First-principles data

GeSi$_2$O$_6$ [C222] (+1.6% biaxial strain in the (001) plane) was studied in DFT (r2SCAN), where its first-shell Si bond distance (max.) equals 1.616 Å and its strain along the (001) plane normal equals -2.012 %.

Within DFT (r2SCAN), PdNbSi [Pnma] (-1% uniaxial strain along [100]) is found to have a first-shell Si bond distance (max.) of 2.758 Å and a mean ε$_{trans}$ of 0.330 %.